low-cristobalite SiO2 (101) facet terminated by single silanols at 4.9/nm², surface O atom (bonded to H and Si, and to Sn of the adsorbate; donating an H bond to O; 0.3 Å below the adsorbate-free surface's top heavy atom) beside intact adsorbed Sn(OMe)4, coverage 0.61 × 10¹⁴ cm⁻²
functional: r2SCAN ΔSCF on r2SCAN+rVV10 geometries
remark: its lab check passed, but had no case like this
O 1s core-level binding energy (CLBE, from the surface's pre-adsorption vacuum level, aligned to one measured peak): 538.77 eV
O 1s chemical shift referenced to the substrate's own O 1s line: 0.79 eV
initial-state part of BE(O 1s) − BE(substrate O 1s): 0.84 eV
O 1s XPS shift due to final-state effects, measured from the substrate's own peak: -0.05 eV